Crystal  Symmetry  Theory  Total magnetic moment per atom [μB per atom]
orthorhombic Si2N3H  Cmc21  r²SCAN  0.00
cubic Li3VS4  P-43m  r2SCAN+rVV10  0.00
monoclinic (HF)2(ClF3)  Cm  r2SCAN+D4  0.00
monoclinic Hg2SnCl6  C2/m  r2SCAN+rVV10  0.00
triclinic Hg3TaOF5  P1  r2SCAN+D4  0.00
RbAg2VS4  I-42m  r2SCAN+rVV10  0.00
MoAlB MAB phase  -  GGA-PBEsol  0.00
tetragonal ZrBeSiAs  P4/nmm  r²SCAN  0.00